First-principles data

Formula  Space group  Case  Functional  Remark  Result
rutile-structured TiO2 with 2 aluminum substituted for titanium and 1 missing oxygen atom per 16 formula units  -  lowest arrangement found, (110) film clamped to the lattice of MoO2, space group P1  DFT (PBEsol)  not checked against measurements; the rutile cell can't hold a distortion that may lower it; for one orientation of the dopants  lowest Γ-point optical phonon frequency (47-atom cell, no LO-TO splitting) 40 cm⁻¹; highest optical phonon frequency at q = 0 (47-atom cell, no non-analytical correction) 892 cm⁻¹
gaseous SnHI  -  name: hydridoiodotin  ωB97X-D3(BJ)  -  zero-point energy EZP 0.160 eV
Pb-substituted polar orthorhombic HfO2 with Pb on 9.38% of cation sites and 4.69% of the O sites vacant to compensate it  -  stress-free, one quasi-random Hf29Pb3O61 cell, uniform polarization reversal with oxygen crossing the cation planes, through Pbcm  DFT-LDA  not checked against measurements  polarization switching barrier 122.8 meV per formula unit; ΔE between final and initial polarization states, E_final − E_initial, with dopants kept on their original sites 0.4 meV per formula unit; spontaneous polarization Ps (half the switched charge along c) 61.9 μC/cm2
NH3 adsorbed on the clean C54 TiSi2(001) surface  -  coverage 0.64 per nm², intact  RPBE  not checked against measurements; the thin slab distorts; the surface is metastable, as it has a lower form  adsorption energy, negative when adsorption is favourable -0.85 eV
gas-phase reaction RhF3 → RhF2 + F  -  -  optB88-vdW//PBE0-D3(BJ)  not checked against measurements  ΔrH(298 K) 315.2 kJ/mol
clean RuAl(110) slab  -  C atom (in C8H10O2Ru; bonded to 3 C and Ru; one of 2 alike) of reacted tricarbonyl(2,3-dimethylbutadiene)ruthenium (split into C8H10O2Ru (on Al and Ru) and CO (on Ru)), coverage 1.00 per nm²  RPBE ΔSCF on r2SCAN+rVV10 geometries  its lab check passed, but had no case like this; other products may be lower; a charge-transfer final state, so the main line may lie higher  C 1s core-level binding energy (CLBE, Fermi-level reference, aligned to one measured peak) 284.36 eV
wurtzite gallium nitride  -  H interstitial neighboring a Fe atom occupying a Ga lattice site (H(i)–Fe(Ga)), charge 0, Cs symmetry, local vibrational mode: the 3rd highest of 4, a bend or wag of H across its bond to N  HSE06 at r2SCAN's lattice  -  ω_harm 853 cm⁻¹
gaseous MoOCl(OMe)  -  name: chloro(methoxo)oxomolybdenum  ωB97M-V//ωB97X-D3(BJ)  not checked against measurements  VIE 8.73 eV; adiabatic IP 8.30 eV; vertical electron affinity 1.41 eV; adiabatic electron affinity EA_ad 1.59 eV; E(neutral) − E(anion) at the anion's equilibrium geometry 1.75 eV
post-reaction complex of the silylation InCl3 + Si2H6 → In(SiH3)Cl2 + SiH3Cl in the gas phase  -  singlet  PW6B95-D3(BJ)//ωB97X-D3(BJ)  not checked against measurements  enthalpy relative to the separated reactants at 298 K -68.5 kJ/mol
amorphous SiO2 with 4.1 Si-CH3 groups/nm²  -  O atom (in a molecule with no bond to the surface; bonded to C) of intact adsorbed benzaldehyde, coverage 0.69 per nm²  r2SCAN+rVV10  one small patch, and a learned potential made the glass; at best metastable, as a reacted form is lower  O–C bond length 1.21 Å; z coordinate relative to the highest non-hydrogen atom of the slab without adsorbate -2.1 Å
reaction PtF6(g) + 3 SiH3CH3(g) → PtSi(s) + 2 SiF3CH3(g) + 9/2 H2(g) + CH3(g)  -  -  ωB97M(2) with measured sublimation enthalpies and rev-vdW-DF2's formation energy of the solid  the same calculation in ωB97M-V missed its lab check  ΔHr at 298 K -18.61 eV
Ga,Nb-codoped polar orthorhombic HfO2 (Pca2₁) with 12.5% Ga and 12.5% Nb on the cation sites  -  stress-free, one quasi-random Hf24Ga4Nb4O64 cell  r2SCAN+rVV10  -  direction-averaged clamped-strain static permittivity 24.8; static dielectric tensor component ε11 at fixed strain, with 1 along the long axis a 19.6; strain-clamped static dielectric constant εbb 27.5; static dielectric constant along the polar c axis at fixed strain 27.2
amorphous mixed oxide of indium, gallium and zinc in the atomic proportions 1:4:1  -  Ga atom (bonded to 5 O; to 4 O without the defect; 3.48 Å from the defect) at interstitial H (charge -1; as H on metal; nearest metals Ga at 1.6 Å, Ga at 2.2 Å, Ga at 3.2 Å, Ga at 3.3 Å and In at 3.4 Å)  LAK on r2SCAN geometries  such values missed their lab check; a learned potential made the glass; usually not the lowest form at this charge; includes a lasting rearrangement of the glass  ⁷¹Ga QCC (C_Q) -28.7 MHz
N2H4 on Mo(110) precovered with 1.7 ethylbenzene molecules per nm²  -  1.75 nm² cell, PhEt: ethylbenzene  optB88-vdW//rev-vdW-DF2  the same calculation in rev-vdW-DF2 missed its lab check on clean surfaces; the search may have missed a lower arrangement of the layer  surface binding energy of the adsorbate, Eb (negative if bound) -1.29 eV
rock salt magnesium oxide  -  P atom occupying an O lattice site (P(O)), charge 0, spin 1/2, about D3d symmetry, nucleus: O with 6 Mg at 2.09 to 2.18 Å, 3.01 Å from the atom with the most spin, mean of 6 alike  r2SCAN on HSE06 geometries  in a test radical the isotropic part was over 25% off the all-electron value  isotropic hyperfine parameter a for ¹⁷O -19.4 MHz; ¹⁷O dipolar hyperfine coupling T (A∥ = a_iso + 2T) -7.29 MHz
the 180° domain wall on (21-30) in wurtzite SiC  -  an IDB* with a kink every 2½ cells, whose step moves those kinks, at +2% biaxial strain across the polar axis  DFT (PBEsol)  not checked against measurements  DW energy 480.6 mJ/m²; barrier to domain-wall propagation by one step, whole wall moving together 325.5 mJ/m²; ΔP (across the wall) 365.3 μC/cm2
COOH_ads on nickel (111)  -  -  rev-vdW-DF2  this method missed its lab check  ΔEf (vs. H2O(g), CH4(g), H2(g)) 1.44 eV
PdBi  P63/mmc  -  r2SCAN with spin–orbit coupling  not checked against measurements  SF, summed over both spins 24.5 Å⁻²; vF (Fermi-surface average) 9.04 ×10⁵ m/s; Fermi-level DOS per atom 0.436 states/(eV atom)
RuO2 (110), bare  -  inhibitor layer of aniline (bound by aniline → C6H6N* + H*), 1.18 nm² cell  rev-vdW-DF2//r2SCAN+rVV10  r2SCAN+rVV10 missed its lab check on layers' densities and losses; another form of the layer is likelier; its electronic state is in doubt  ΔE per molecule added, θ = 0 → 0.9 nm⁻² -2.23 eV; ΔE per molecule added, θ = 0.9 → 1.7 nm⁻² -2.30 eV; ΔE per molecule added, θ = 1.7 → 2.6 nm⁻² -1.58 eV
gaseous GaH(OtBu)  -  name: (tert-butoxo)hydridogallium  binary-encounter-Bethe (BEB) theory on Hartree-Fock orbitals with an ωB97M-V threshold  not checked against measurements  peak electron-impact TICS 15.2 Å²; peak position of the electron-impact ionization cross section 78 eV
monoclinic hafnium oxide  -  H interstitial neighboring a Sc atom occupying a Hf lattice site (H(i)–Sc(Hf)), charge 0, C1 symmetry, local vibrational mode: the highest of 3, mainly a stretch of O-H  HSE06 at r2SCAN's lattice  rough, as the stretch pulls hard on its neighbours  ω_harm 3425 cm⁻¹
gas-phase electron-impact dissociative ionization e + CHFClI → CHFCl⁺ + I + 2e  -  -  ωB97M-V//ωB97X-D3(BJ)  -  thermochemical threshold at 0 K 10.34 eV
amorphous InGaZnO4 (cooled at 3 K/ps)  -  O atom (bonded to 2 Ga and 1 Zn; 3.41 Å from the defect) at an O vacancy holding one H (charge +1; as H on metal; the missing O was bonded to 2 In, 1 Ga and 1 Zn; nearest metals In at 2.1 Å, Zn at 2.2 Å, Ga at 2.2 Å, In at 2.8 Å and Ga at 3.3 Å)  r2SCAN meta-GGA  such values missed their lab check; a learned potential made the glass; includes a lasting rearrangement of the glass  ¹⁷O C_Q -5.09 MHz; asymmetry parameter η of the electric field gradient tensor 0.68
magnesium replacing one aluminum atom in the outermost layer of the (110) surface of CoAl terminated by aluminum and cobalt  -  -  r2SCAN+rVV10 on rescaled rev-vdW-DF2 geometries  the same calculation in rev-vdW-DF2 missed its lab check on pure metals; the slab may have a lower magnetic state  substitutional formation energy E_form (Mg supplied by solid magnesium, Al removed to solid aluminum) 1.09 eV; segregation energy ΔE_seg referenced to a like site 4.1 Å beneath the surface (negative values favour this site) -0.55 eV